Computed values

SevenNet-0 (machine-learned potential) gives La2 Pt5 Si2 (space group P4/mmm, no. 123) an E_f of -1.02 eV/atom.

BEEF-vdW gives FeCr2SnO6 (space group R3) a net spin moment of 0.20 μB per atom.

PET-MAD-S 1.6 (machine-learned potential) predicts that Ga3 Pt5 (space group Pbam, no. 55) (under uniaxial strain of -2% in the [001] direction) has an E_strain of 1.711 meV atom⁻¹ and a uniaxial stress σ (positive in tension) of -1.814 GPa.

MS2 predicts that Ag1 Ru1 (space group Pm-3m, no. 221) has a mean atomic volume of 15.0 A^3/atom.

TPSSh gives Al1 Cs1 Se2 (space group Immm, no. 71) (under 8 GPa pressure) a strong-absorption edge at α = 10 × 10⁴ cm⁻¹ of 4.398 eV, a reflectance (589 nm) of 16.05 %, a n at 589 nm of 2.337, an imaginary part of the refractive index at 589 nm of 0.000, a n at 193 nm of 2.908 and an imaginary part of the refractive index at 193 nm of 1.389.

HSEsol gives Ge2 Pt2 Zn1 (space group P-3m1, no. 164) (under 8 GPa pressure) a calculated band gap of 0.00 eV.

PBEsol gives ordered Sn0.2Si0.8 (space group Imm2, no. 44) an elastic Debye temperature θD of 444.1 K.

HSE06 predicts that Ir3AgCu4 (space group Cm) (-0.5% biaxial strain in the (001) plane) has a near-Fermi-level density of states (DOS, window half-width ≈ 0.2 eV) of 0.720 states/eV per atom.

HSE06 predicts that Cu2 Ir1 Ni1 (space group C2/m, no. 12) (-2% (100) biaxial strain) has a near-Fermi-level density of states (DOS, window half-width ≈ 0.2 eV) of 0.326 states/eV per atom, an average vF of 6.542 10⁵ m/s, an E_strain of 15.79 meV atom⁻¹ and a mean biaxial stress (tension positive) of -10.71 GPa.

r2SCAN-L predicts that Hf1 Pd4 Sn3 (space group R-3m, no. 166) has an E_f of -0.44 eV/atom.

PBEsol predicts that Np1 Os2 Si2 (space group I4/mmm, no. 139) has a mean atomic volume of 16.2 A^3/atom.

PBEsol predicts that Ru3CoAl4 (space group I4/mmm) (+1.5% biaxial strain in the (110) plane) has a calculated band gap of 0.00 eV.

TM predicts that Co4 Mg2 Si4 Sr1 (space group I-42m, no. 121) (under 5 GPa pressure) has a calculated band gap of 0.00 eV.

PBEsol gives Ba2 S2 Te2 Zr1 (space group I4/mmm, no. 139) (under uniaxial strain of +3% in the [001] direction) an E_strain of 5.745 meV atom⁻¹ and a uniaxial stress σ (positive in tension) of 1.946 GPa.

PBEsol predicts that Au3InSb2 (space group Cmcm) has a mean atomic volume of 22.7 A^3/atom.

r²SCAN predicts that Cs1 F6 Pt1 (space group R-3m, no. 166) (under uniaxial strain of -2% in the [1-100] direction) (remark: doubtful: the cells may differ in a second way, such as a distortion that only some of them made, so their differences needn't come from the stated change) has a near-Fermi-level density of states (DOS, window half-width ≈ 0.2 eV) of 1.622 states/eV per atom, an E_strain of 0.827 meV atom⁻¹ and a uniaxial stress σ (positive in tension) of -0.460 GPa.

PBEsol predicts that Al1 Au2 Ga1 Sr1 (space group I-4m2, no. 119) has a mean atomic volume of 21.1 A^3/atom.

r²SCAN gives Ba2 Mn1 O6 Te1 (space group P4/mmm, no. 123) (P4/mmm configuration, 33% heteroatomic pairs) a net spin moment of 0.40 μB per atom.

r²SCAN gives Ni1 V1 (space group P4/nmm, no. 129) a near-Fermi-level density of states (DOS, window half-width ≈ 0.2 eV) of 0.775 states/eV per atom and an average vF of 2.908 10⁵ m/s.

SOGGA11 predicts that AuIn2 (space group Pnma) (+1% biaxial strain in the (010) plane) has a calculated band gap of 0.00 eV. As measured, unstrained AuIn2 (Fm-3m) has a band gap of 0 eV (a metal, no gap).

PBEsol gives C1 Ga3 N1 P2 Si1 (space group Pm, no. 6) a mean atomic volume of 14.9 A^3/atom.

SCAN0 predicts that Be4 Te5 Zn1 (space group I-4m2, no. 119) has a calculated band gap of 3.45 eV.

PBEsol predicts that Cu6 Mn1 Ni5 (space group Immm, no. 71) has a net spin moment of 0.39 μB per atom.

PBEsol gives Ni1 P2 Si1 (space group P-4m2, no. 115) (-1% (001) biaxial strain) a mean atomic volume of 16.3 A^3/atom.